Calculations on Mg2Ge5ZnO8 (P4mm) (at 0.5 GPa) with r2SCAN+rVV10 yield a median energy of optical excitations of 5.602 eV.
With SevenNet-l3i5 (machine-learned potential), we obtain for Hf3ZrC2 (Pm) (-1% uniaxial strain along [010]) a cell volume per atom of 17 A^3/atom.
With SevenNet-0+D3(BJ) (machine-learned potential), we obtain for Hf2PdS6 (P-1) (remark: doubtful: it relaxed to a cell whose proportions differ from the given one's by over 8%) a cell volume per atom of 19 A^3/atom.
With MS0, we obtain for Mo2GaC MAX phase a cell volume per atom of 13 A^3/atom.
Calculations on NaLuRhSb (P4222) with r2SCAN meta-GGA yield a cell volume per atom of 21 A^3/atom.
Calculations on Mg6Ir2Ag (P-3m1) with r2SCAN meta-GGA yield a calculated E_gap of 0.0 eV.
Calculations on Ga5P3As2 (C2) (+1.12% shear strain between [010] and [001]) with GFN1-xTB (tight binding) yield an elastic strain energy of 0.391 meV per atom and a σ_shear of 0.494 GPa.
Calculations on In2Sn5 (R-3m) with RPA@r2SCAN yield a formation enthalpy of 0.1 eV/atom.